DFT-r2SCAN gives a Cd substitutional on Zn (Cd_{Zn}) in SrMgZn in No. 187 (1 in 12) a ΔE_sub of -0.27 eV. WC predicts that a Bi substitutional on S (Bi_{S}) in KLiS in No. 194 (1 in 8) (remark: doubtful: the moment doesn't fit the electron count, so bands are partly filled on this k-mesh) has a net spin magnetization integrated over the cell of 0.778 Bohr magnetons and a largest single-site spin moment (m_max) of 0.183 Bohr magnetons. r2SCAN+rVV10 gives the (010) surface plane of Na4TlI5 in No. 71 (13.2 Å film) a surface energy of 0.17 J/m2. DFT-HSE06 gives BaSr3Mg2Si4O14 in Cm an excess enthalpy over a mechanical mixture of P-421m Ba2MgSi2O7 and P-421m Sr2MgSi2O7 of 1.385 meV/atom. MACE-MPA-0 (machine-learned potential) predicts that ordered Rb0.5K0.5SbS2 in No. 5 (remark: without LO-TO splitting) has a highest Γ-point phonon frequency of 320 cm-1. DFT-r2SCAN gives a neutral Ga vacancy defect (Vac_{Ga}) (site 2 of 3) in ordered Sc0.5In0.125Ga0.375N in No. 156 (48-atom cell) (remark: doubtful: the cells may differ in a second way, such as a distortion that only some of them made, so their differences needn't come from the stated change) a mean radial displacement of the defect's first coordination shell (positive outward) of 1.358 angstrom. DFT-HSE06 gives the (001) surface plane of Zr4CuSe4S4 in No. 216 (10.4 Å film) (remark: doubtful: it includes the strain energy of another functional's geometry) a surface energy of 0.43 J/m2. DFT (LDA) predicts that the (110) surface plane of LaScPd2 in No. 123 (11.9 Å film) has a work function Φ of 3.17 eV. DFT-PBEsol gives Zn substituting for Al (12-fold site) in Y2PdCuAl4 in Amm2 (1 in 16) a ΔE_sub of 0.37 eV. DFT-PBEsol predicts that the (110) surface of Ta4Ir5Zn in P4/mmm (8.1 Å film) has a density of states within about 0.2 eV of the Fermi energy of 0.886 states/eV per atom. DFT-r2SCAN gives a free-standing 2D crystal of CrSeI in No. 11 (2 layers) an electron affinity of 4.55 eV. DFT-PBEsol gives a neutral Ir vacancy (site 1 of 2) in ZrTaIr6 in P4/mmm (32-atom cell) a density of states within about 0.4 eV of the Fermi energy of 0.644 states/eV per atom.